First-principles data

Bis(ethylcyclopentadienyl)ruthenium adsorbed on a full inhibitor layer of acetylacetone (enol) (bound by Hacac → C5H7O2* + H*; 0.7 per nm²) on amorphous SiO2 with 4.1 OH/nm² (1.45 nm² surface unit cell) was studied in transition-state theory on ωB97M-V//r²SCAN+rVV10 (remark: not checked against measurements; one patch of a glass that a learned potential made; the slab has a lower form; with estimated vibrations), where its Arrhenius activation energy of molecular desorption (250 °C) equals 1.01 eV, its log10 of the rate constant of molecular desorption in s⁻¹ (150 °C) equals 6.2, its log10 of the rate constant of molecular desorption in s⁻¹ (250 °C) equals 8.5 and its log10 of the rate constant of molecular desorption in s⁻¹ (350 °C) equals 10.1.